Computed values

monoclinic Al3BNAs2P in Cm was studied in PBEsol (remark: doubtful: it relaxed to a cell whose proportions differ from the given one's by over 8%), where its ΔH_mix relative to Al3BNP3 (Cm) and Al3BNAs3 (Cm) equals -19.31 meV per atom.